Relaxed structures from a DFT study of O on C's site at the double Shockley stacking fault (6,2) on (0001) in SiC (P63mc)

They can include metastable forms and reference structures, such as a clean host or a free molecule. Learned potentials proposed many of the starting structures, and made any amorphous part.

A guest at one site (C143OSi144), relaxed in r2SCAN:
288
Lattice="9.233 -5.3307 0 0 10.6614 0 -1.5388 0.8884 30.2153" pbc="T T T"
Si 7.707 -2.656 0.026
Si 4.627 -2.644 0.01
Si 0.015 0.007 0.026
Si 3.069 0.026 0.017
Si 6.164 0.007 0.01
Si 7.718 2.664 0.01
Si 0.018 5.311 0.017
Si 6.166 5.337 0.009
Si 1.548 8 0.01
O 2.033 2.95 1.474
C 7.629 -2.69 1.902
C 4.588 -2.627 1.897
C 6.14 -0.003 1.897
C 2.992 0.088 1.912
C 7.713 2.622 1.897
C 4.678 2.665 1.877
C 0.033 5.213 1.912
C 6.138 5.321 1.896
C 3.108 5.384 1.877
C 1.528 7.984 1.897
C -0.054 10.618 1.902
Si 3.212 3.631 2.449
Si 6.127 -1.771 2.532
Si 3.035 -1.736 2.53
Si 7.708 0.832 2.53
Si 4.591 0.898 2.528
Si 6.188 3.537 2.526
Si 1.534 6.192 2.528
Si 7.659 6.199 2.529
Si 4.619 6.256 2.526
Si -0.009 8.858 2.532
Si 1.349 0.954 2.628
Si -0.038 3.357 2.628
C 3.039 3.532 4.345
C 6.132 -1.786 4.427
C 4.596 0.877 4.422
C 7.679 0.873 4.424
C 6.141 3.543 4.42
C 1.518 6.207 4.422
C 4.6 6.213 4.42
C 7.675 6.208 4.428
C -0.02 8.869 4.427
C 3.056 8.879 4.424
C 1.51 0.857 4.492
C -0.042 3.545 4.492
Si 6.137 -0.011 5.049
Si 7.677 2.65 5.049
Si 4.593 2.652 5.027
Si 3.054 5.318 5.027
Si 6.137 5.32 5.049
Si 1.52 7.986 5.049
Si 4.594 7.989 5.049
Si 7.66 -2.679 5.074
Si 3.06 -0.015 5.063
Si 1.509 2.648 5.054
Si -0.022 5.323 5.063
Si -0.029 10.639 5.074
C 3.068 -0.01 6.948
C 6.139 -0.009 6.937
C 1.531 2.661 6.943
C 4.595 2.66 6.921
C 7.677 2.656 6.937
C -0.014 5.327 6.948
C 3.062 5.315 6.921
C 6.137 5.321 6.937
C 1.523 7.987 6.937
C 4.599 7.986 6.937
C 7.671 -2.678 6.954
C -0.023 10.648 6.953
Si 4.603 -0.899 7.574
Si 7.679 -0.895 7.573
Si -0.014 1.769 7.573
Si 3.064 1.768 7.571
Si 6.137 1.769 7.563
Si 1.525 4.435 7.571
Si 4.599 4.433 7.563
Si 7.674 4.431 7.576
Si -0.016 7.101 7.574
Si 3.062 7.096 7.563
Si 6.136 7.096 7.576
Si 1.525 9.764 7.573
C 4.606 -0.897 9.466
C 7.682 -0.894 9.465
C -0.01 1.771 9.465
C 3.068 1.77 9.464
C 6.141 1.771 9.458
C 1.528 4.437 9.464
C 4.603 4.435 9.458
C 7.679 4.435 9.467
C -0.013 7.104 9.466
C 3.065 7.098 9.458
C 6.141 7.099 9.467
C 1.528 9.766 9.465
Si 7.682 -2.672 10.088
Si 3.068 -0.007 10.088
Si 6.144 -0.006 10.088
Si 1.529 2.66 10.088
Si 4.605 2.659 10.087
Si 7.681 2.659 10.088
Si -0.011 5.326 10.088
Si 3.066 5.324 10.087
Si 6.141 5.323 10.089
Si 1.528 7.989 10.088
Si 4.604 7.988 10.088
Si -0.012 10.655 10.088
C 7.686 -2.67 11.975
C 3.07 -0.004 11.975
C 6.147 -0.003 11.975
C 1.531 2.661 11.975
C 4.609 2.662 11.975
C 7.685 2.66 11.976
C -0.008 5.327 11.975
C 3.07 5.326 11.975
C 6.146 5.326 11.976
C 1.532 7.991 11.975
C 4.608 7.991 11.976
C -0.008 10.657 11.975
Si 6.148 -1.781 12.601
Si 1.532 0.885 12.601
Si 4.609 0.885 12.601
Si 7.687 0.884 12.602
Si -0.007 3.55 12.601
Si 6.148 3.55 12.602
Si 3.071 3.55 12.601
Si 1.532 6.215 12.602
Si 4.609 6.215 12.602
Si 7.687 6.215 12.601
Si -0.007 8.88 12.601
Si 3.07 8.881 12.602
C 6.151 -1.779 14.489
C 1.535 0.887 14.489
C 4.613 0.887 14.489
C 7.691 0.886 14.49
C -0.004 3.552 14.489
C 3.074 3.552 14.489
C 6.152 3.552 14.49
C 1.535 6.217 14.49
C 4.613 6.217 14.49
C 7.69 6.217 14.489
C -0.004 8.882 14.489
C 3.074 8.883 14.49
Si 4.613 -0.89 15.115
Si 7.691 -0.89 15.116
Si -0.003 1.775 15.115
Si 3.075 1.776 15.115
Si 6.152 1.775 15.116
Si 1.536 4.441 15.116
Si 4.613 4.441 15.116
Si 7.691 4.441 15.115
Si -0.003 7.106 15.116
Si 3.075 7.106 15.116
Si 6.152 7.106 15.115
Si 1.536 9.771 15.115
C 6.156 -3.553 17.003
C 1.539 -0.888 17.004
C 4.617 -0.888 17.003
C 7.695 -0.888 17.004
C 0 1.778 17.004
C 3.078 1.778 17.004
C 6.156 1.777 17.004
C 1.539 4.443 17.004
C 4.617 4.443 17.004
C 7.695 4.443 17.003
C 0.001 7.108 17.004
C 3.078 7.108 17.004
Si 4.618 -2.664 17.629
Si 7.695 -2.664 17.63
Si 0.001 0.001 17.63
Si 3.079 0.001 17.629
Si 6.157 0.001 17.63
Si 1.54 2.666 17.63
Si 4.618 2.666 17.63
Si 7.695 2.666 17.629
Si 0.001 5.332 17.63
Si 3.079 5.332 17.63
Si 6.157 5.332 17.629
Si 1.54 7.997 17.63
C 4.621 -2.662 19.517
C 7.699 -2.662 19.518
C 0.004 0.003 19.518
C 3.082 0.003 19.517
C 6.16 0.003 19.518
C 1.544 2.668 19.518
C 4.622 2.668 19.518
C 7.699 2.668 19.517
C 0.005 5.334 19.518
C 3.083 5.334 19.518
C 6.16 5.334 19.517
C 1.544 7.999 19.518
Si 7.699 -4.439 20.144
Si 3.083 -1.773 20.143
Si 6.161 -1.774 20.144
Si 1.544 0.892 20.143
Si 4.622 0.891 20.143
Si 7.699 0.892 20.143
Si 0.005 3.557 20.143
Si 3.083 3.557 20.143
Si 6.161 3.557 20.143
Si 1.544 6.223 20.143
Si 4.622 6.223 20.143
Si 0.005 8.888 20.143
C 7.703 -4.437 22.031
C 3.088 -1.771 22.03
C 6.164 -1.772 22.031
C 1.547 0.893 22.031
C 4.625 0.893 22.031
C 7.702 0.894 22.031
C 0.009 3.559 22.031
C 3.087 3.559 22.031
C 6.165 3.56 22.03
C 1.548 6.225 22.031
C 4.627 6.225 22.03
C 0.008 8.89 22.031
Si 6.166 -3.548 22.664
Si 1.549 -0.885 22.661
Si 4.627 -0.883 22.664
Si 7.703 -0.883 22.662
Si 0.009 1.782 22.662
Si 3.087 1.782 22.661
Si 6.163 1.784 22.661
Si 1.548 4.448 22.66
Si 4.628 4.449 22.66
Si 7.704 4.449 22.664
Si 0.009 7.114 22.661
Si 3.089 7.114 22.66
C 6.17 -3.545 24.559
C 1.552 -0.885 24.553
C 4.632 -0.882 24.559
C 7.706 -0.881 24.555
C 0.012 1.784 24.555
C 3.09 1.783 24.553
C 6.165 1.787 24.553
C 1.553 4.451 24.552
C 4.633 4.452 24.552
C 7.708 4.453 24.559
C 0.011 7.116 24.553
C 3.094 7.117 24.552
Si 7.708 -4.431 25.187
Si 3.093 -1.768 25.181
Si 6.172 -1.77 25.187
Si 1.552 0.89 25.173
Si 4.629 0.896 25.181
Si 7.702 0.899 25.173
Si 0.013 3.562 25.175
Si 3.096 3.563 25.17
Si 6.17 3.563 25.181
Si 1.556 6.231 25.17
Si 4.631 6.228 25.18
Si 0.012 8.892 25.181
C 7.71 -4.426 27.081
C 3.097 -1.765 27.069
C 6.177 -1.771 27.081
C 1.553 0.888 27.055
C 4.631 0.896 27.07
C 7.701 0.901 27.055
C 0.022 3.567 27.063
C 3.104 3.565 27.051
C 6.175 3.565 27.069
C 1.561 6.237 27.051
C 4.634 6.229 27.068
C 0.013 8.894 27.07
Si 4.632 -2.657 27.707
Si 7.721 -2.649 27.717
Si 0.014 0.009 27.706
Si 3.09 0.011 27.705
Si 6.17 0.008 27.706
Si 1.575 2.664 27.662
Si 4.639 2.673 27.695
Si 7.71 2.67 27.705
Si 3.094 5.34 27.691
Si 6.17 5.341 27.707
Si 0.017 5.362 27.662
Si 1.557 8.012 27.696
C 1.594 2.663 29.533
C 0.025 5.38 29.533
C 4.633 -2.657 29.601
C 0.007 0.008 29.6
C 3.079 0.019 29.604
C 6.166 0.003 29.6
C 4.646 2.67 29.586
C 7.712 2.657 29.604
C 3.092 5.339 29.585
C 6.171 5.341 29.601
C 1.558 8.019 29.586
C -1.477 2.701 29.65
Si 0.118 3.622 30.074
Si 3.116 3.558 30.2
Si 1.561 6.251 30.2

A guest at one site (C143OSi144), relaxed in r2SCAN:
288
Lattice="9.233 -5.3307 0 0 10.6614 0 -1.5388 0.8884 30.2153" pbc="T T T"
Si 9.224 -5.307 0.001
Si 3.047 0.024 0.027
Si 6.137 0.011 0.005
Si 4.581 2.681 0.027
Si 7.671 2.689 0.003
Si 1.326 2.789 0.048
Si 3.054 5.327 0.001
Si 6.136 5.344 0.004
Si 1.519 8.007 0.004
Si 4.585 8.005 0.003
C 7.631 -2.68 1.862
C 3.126 -0.064 1.912
C 6.168 -0.007 1.893
C 0.06 0.057 1.902
C 4.696 2.656 1.912
C 7.722 2.691 1.892
C 3.058 5.251 1.902
C 6.172 5.327 1.894
C -0.018 5.393 1.862
C 1.551 7.984 1.894
C 4.609 7.96 1.892
O 2.066 2.361 2.291
Si -0.034 3.574 2.289
Si 7.71 -4.432 2.523
Si 6.144 -1.789 2.523
Si 4.649 0.87 2.538
Si 7.699 0.905 2.523
Si 6.206 3.558 2.532
Si 1.538 6.201 2.523
Si 4.625 6.189 2.529
Si 3.1 8.839 2.532
Si 0.031 8.893 2.529
Si 1.653 0.775 2.63
Si 3.233 3.512 2.63
C 0.056 3.522 4.298
C 7.72 -4.457 4.415
C 6.178 -1.789 4.414
C 4.639 0.876 4.433
C 7.716 0.875 4.414
C 6.191 3.542 4.428
C 1.565 6.204 4.415
C 4.641 6.204 4.422
C 0.025 8.871 4.422
C 3.105 8.86 4.428
C 1.568 0.837 4.475
C 3.137 3.555 4.475
Si 4.646 -2.682 5.048
Si 7.74 -2.672 5.001
Si 6.182 -0.015 5.046
Si 1.567 2.65 5.025
Si 7.723 2.648 5.048
Si 0.029 5.295 5.001
Si 6.183 5.319 5.048
Si 1.563 7.978 5.048
Si 3.114 -0.031 5.075
Si 4.662 2.65 5.075
Si 3.106 5.33 5.066
Si 0.015 10.638 5.066
C 4.642 -2.678 6.935
C 7.726 -2.673 6.906
C 6.179 -0.014 6.933
C 7.718 2.65 6.935
C 1.559 2.654 6.92
C 0.023 5.307 6.906
C 3.1 5.325 6.945
C 6.179 5.319 6.934
C 1.561 7.982 6.934
C 0.016 10.645 6.945
C 3.105 -0.018 6.951
C 4.646 2.651 6.951
Si 6.185 -3.562 7.556
Si 4.644 -0.903 7.574
Si 7.72 -0.903 7.554
Si 0.021 1.767 7.559
Si 3.098 1.765 7.566
Si 6.182 1.761 7.574
Si 1.558 4.429 7.559
Si 4.639 4.434 7.572
Si 7.713 4.427 7.572
Si 0.022 7.087 7.556
Si 3.101 7.099 7.572
Si 1.558 9.758 7.572
C 6.176 -3.561 9.453
C 4.636 -0.898 9.463
C 7.713 -0.899 9.452
C 0.016 1.768 9.454
C 3.092 1.769 9.459
C 6.174 1.766 9.463
C 1.555 4.433 9.454
C 4.634 4.435 9.462
C 7.709 4.43 9.462
C 0.017 7.094 9.453
C 3.096 7.101 9.462
C 1.554 9.762 9.462
Si 4.635 -2.674 10.085
Si 7.712 -2.673 10.082
Si 0.015 -0.008 10.084
Si 3.093 -0.009 10.085
Si 6.174 -0.011 10.085
Si 1.553 2.657 10.083
Si 4.632 2.657 10.085
Si 7.712 2.654 10.085
Si 0.016 5.32 10.082
Si 3.092 5.323 10.084
Si 6.172 5.323 10.084
Si 1.554 7.986 10.084
C 4.628 -2.672 11.972
C 7.705 -2.671 11.97
C 0.01 -0.005 11.971
C 3.088 -0.006 11.972
C 6.167 -0.007 11.972
C 1.549 2.66 11.971
C 4.627 2.659 11.972
C 7.706 2.659 11.972
C 0.01 5.324 11.97
C 3.087 5.325 11.971
C 6.166 5.326 11.972
C 1.548 7.99 11.972
Si 7.704 -4.447 12.599
Si 3.087 -1.783 12.598
Si 6.166 -1.783 12.6
Si 1.548 0.884 12.599
Si 4.627 0.883 12.599
Si 7.705 0.883 12.6
Si 0.009 3.549 12.599
Si 3.087 3.548 12.599
Si 6.165 3.549 12.598
Si 1.548 6.214 12.599
Si 4.626 6.214 12.6
Si 0.01 8.88 12.599
C 7.699 -4.444 14.487
C 3.082 -1.779 14.487
C 6.16 -1.779 14.488
C 1.543 0.887 14.487
C 4.621 0.886 14.487
C 7.699 0.886 14.488
C 0.004 3.552 14.487
C 3.082 3.552 14.487
C 6.16 3.552 14.487
C 1.543 6.217 14.487
C 4.621 6.217 14.487
C 0.004 8.883 14.487
Si 6.159 -3.555 15.115
Si 1.542 -0.89 15.114
Si 4.62 -0.89 15.114
Si 7.698 -0.89 15.115
Si 0.003 1.776 15.114
Si 3.081 1.775 15.114
Si 6.159 1.775 15.114
Si 1.542 4.441 15.114
Si 4.62 4.441 15.114
Si 7.698 4.441 15.114
Si 0.003 7.106 15.115
Si 3.081 7.106 15.114
C 6.153 -3.552 17.003
C 1.537 -0.887 17.002
C 4.615 -0.887 17.002
C 7.692 -0.887 17.003
C -0.002 1.779 17.002
C 3.076 1.778 17.002
C 6.154 1.779 17.002
C 1.537 4.444 17.002
C 4.615 4.444 17.002
C 7.692 4.444 17.002
C -0.002 7.109 17.003
C 3.076 7.109 17.002
Si 4.613 -2.663 17.63
Si 7.691 -2.663 17.63
Si -0.003 0.002 17.63
Si 3.075 0.002 17.63
Si 6.152 0.002 17.63
Si 1.536 2.667 17.63
Si 4.614 2.667 17.63
Si 7.691 2.668 17.63
Si -0.003 5.333 17.63
Si 3.075 5.333 17.63
Si 6.153 5.333 17.63
Si 1.536 7.998 17.63
C 4.608 -2.66 19.518
C 7.686 -2.66 19.518
C -0.008 0.005 19.518
C 3.07 0.005 19.518
C 6.147 0.005 19.518
C 1.531 2.671 19.518
C 4.608 2.671 19.518
C 7.686 2.671 19.518
C -0.008 5.336 19.518
C 3.07 5.336 19.518
C 6.148 5.336 19.518
C 1.531 8.001 19.518
Si 7.686 -4.436 20.145
Si 3.068 -1.771 20.145
Si 6.146 -1.771 20.145
Si 1.53 0.894 20.145
Si 4.607 0.895 20.145
Si 7.685 0.894 20.145
Si -0.009 3.559 20.145
Si 3.069 3.559 20.145
Si 6.146 3.56 20.145
Si 1.53 6.225 20.145
Si 4.608 6.224 20.145
Si -0.008 8.891 20.145
C 7.681 -4.434 22.032
C 3.063 -1.767 22.032
C 6.141 -1.768 22.032
C 1.525 0.898 22.033
C 4.601 0.898 22.032
C 7.68 0.898 22.032
C -0.014 3.562 22.032
C 3.063 3.562 22.033
C 6.14 3.563 22.032
C 1.526 6.228 22.032
C 4.602 6.227 22.032
C -0.013 8.894 22.032
Si 6.14 -3.545 22.663
Si 1.524 -0.877 22.666
Si 4.601 -0.878 22.663
Si 7.679 -0.879 22.663
Si -0.014 1.786 22.665
Si 3.062 1.787 22.667
Si 6.139 1.787 22.663
Si 1.524 4.451 22.665
Si 4.599 4.45 22.666
Si 7.679 4.45 22.663
Si -0.014 7.117 22.663
Si 3.064 7.118 22.663
C 6.136 -3.543 24.556
C 1.518 -0.87 24.562
C 4.594 -0.875 24.555
C 7.674 -0.876 24.555
C -0.02 1.789 24.558
C 3.056 1.79 24.562
C 6.133 1.79 24.555
C 1.519 4.454 24.558
C 4.591 4.452 24.562
C 7.673 4.451 24.555
C -0.018 7.12 24.556
C 3.06 7.122 24.555
Si 3.055 -1.761 25.182
Si 6.132 -1.763 25.176
Si 1.517 0.908 25.195
Si 4.595 0.902 25.183
Si 7.672 0.903 25.176
Si -0.021 3.566 25.183
Si 3.051 3.564 25.195
Si 6.131 3.567 25.182
Si 1.522 6.233 25.178
Si 4.596 6.231 25.182
Si 7.675 6.228 25.178
Si -0.02 8.898 25.182
C 3.048 -1.758 27.069
C 6.124 -1.761 27.059
C 1.512 0.916 27.091
C 4.59 0.904 27.071
C 7.665 0.909 27.059
C -0.033 3.573 27.069
C 3.041 3.564 27.091
C 6.125 3.571 27.069
C 1.521 6.234 27.061
C 4.593 6.232 27.069
C 7.673 6.228 27.061
C -0.022 8.9 27.069
Si 7.659 -2.655 27.682
Si -0.022 0.015 27.706
Si 3.051 0.019 27.708
Si 6.131 0.015 27.695
Si 4.587 2.68 27.708
Si 7.667 2.687 27.693
Si 3.054 5.343 27.706
Si 6.134 5.348 27.702
Si -0.026 5.357 27.682
Si 1.514 8.007 27.702
Si 4.585 8.01 27.693
Si 1.487 2.696 27.751
C 7.62 -2.668 29.555
C -0.018 0.014 29.601
C 3.049 0.022 29.603
C 6.134 0.013 29.589
C 4.584 2.68 29.603
C 7.663 2.703 29.58
C 3.057 5.34 29.601
C -0.034 5.397 29.555
C 6.138 5.352 29.601
C 1.512 8.001 29.601
C 4.569 8.005 29.58
C 1.436 2.725 29.687
Si 6.1 -1.778 30.196
Si 7.668 0.937 30.196
